Simulation summary

Calculations on O/GaAs(110) with 13.3 O atoms nm⁻² adsorbed on the originally clean surface (1.35 nm² supercell) with r2SCAN+rVV10 (remark: a rebuilt layer, which a real surface needn't reach; from a provisional projection) yield a mean ICOHP of the intact back bonds to As before the modification (surface Ga bonded to 1 O of the added atoms) of -4.89 eV and a mean ICOHP of the intact back bonds to As after the modification (surface Ga bonded to 1 O of the added atoms) of -5.00 eV.